First-principles data

1. NaLiCa2AsP in Pmm2, 1 + 1 superlattice: DFT (PBEsol) (remark: doubtful) direction-averaged hole mass m_h (harmonic mean) 2.575 m_e
2. chalcopyrite ZnSiN2: SevenNet-0 (machine-learned potential) elastic modulus C44 152.4 GPa, Poisson's ratio (Hill) 0.279, longitudinal sound speed in the polycrystalline material 8.326 km/s, polycrystalline shear wave velocity 4.612 km/s, Debye temperature from elastic constants 697.7 K
3. LaPt2Al2B in P4/mmm: DFT (PBEsol) (remark: without LO-TO splitting) highest Γ-point phonon frequency 396 cm-1
4. RbCs3S2 in No. 115: PBEsol+D3(BJ) volume per atom 39.4 Å³/atom